BaS2O6 (R3, no. 146); PBEsol+D3(BJ); calculated smallest direct gap: 5.532 eV
Sc2ZnO4 (R3m, no. 160), P = 12 GPa; HSE06; calculated smallest direct gap: 4.995 eV
beta-WO3 (Pbcn, no. 60), +0.5% strain applied along the [100] axis; DSH; calculated smallest direct gap: 3.607 eV; vs experiment: unstrained WO3 (P21/c): smallest direct gap = 3.5 eV (direct optical gap, photoelectrochemical)
NaIrTe2 (P6_3/mmc, no. 194); LDA; calculated smallest direct gap: 0.541 eV